r²SCAN-D4//ωB97X-D3(BJ) run on the gas-phase ion-pair formation e⁻ + NEtMe2 → NMe2⁺ (rearranged) + C2H5⁻ + e⁻, parent molecule: ethyldimethylamine (remark: not checked against measurements) finished: 0 K thermochemical limit for the reaction = 9.28 eV